First-principles data

Al3Si6N11 (space group #100) | DFT-PBEsol | hole mass (harmonic mean over directions) 1.242 m_e
ordered ZnTe0.5S0.5 (space group #115) | DFT-PBE | hole mass (harmonic mean over directions) 0.229 m_e
SrCaHf2O6 (space group P4/mmm) | DFT (LDA) (remark: doubtful) | hole mass (harmonic mean over directions) 1.206 m_e
TiO2 (titanium(IV) oxide) (space group #154), +2.4% (11-20) biaxial strain | PBEsol+U (remark: doubtful) | hole mass (harmonic mean over directions) 1.735 m_e [experiment: unstrained TiO2 (anatase, I41/amd): hole mass 0.8 m_e (298 K)]
Y2Ga5N7 (space group #166) | DFT (LDA) | hole mass (harmonic mean over directions) 0.697 m_e
ScLuO3 (space group R-3c) | DFT-PBE | hole mass (harmonic mean over directions) 0.812 m_e
Mg2Zn2S3Se (space group #156), +0.8% (10-10) biaxial strain | BLYP+D3 | hole mass (harmonic mean over directions) 0.613 m_e | energy relative to the unstrained cell 0.925 meV/atom | mean in-plane stress, positive in tension 0.891 GPa
LiScF4 (lithium scandium tetrafluoride) (space group #166), using the LiGaF4 cell parameters | DFT-PBE (remark: doubtful) | hole mass (harmonic mean over directions) 2.381 m_e
ordered Rb1.5Li0.5O (space group #224) | DFT (LDA) | hole mass (harmonic mean over directions) 2.830 m_e
InNbO2S2 (space group P21) | DFT-PBE | hole mass (harmonic mean over directions) 1.512 m_e
HfPtS2Se2 (space group #156), under uniaxial strain of +2% in the [1-100] direction | PBE+D3(BJ) (remark: doubtful: the gap is so narrow that the bands may be inverted) | hole mass (harmonic mean over directions) 0.915 m_e
ordered Hg0.5Zn0.5S (space group #156) | DFT-PBE | hole mass (harmonic mean over directions) 0.172 m_e | shear modulus (Hill average) 21.59 GPa | Young's modulus (Hill average) 57.52 GPa | elastic constant C11 81.69 GPa | elastic constant C12 42.77 GPa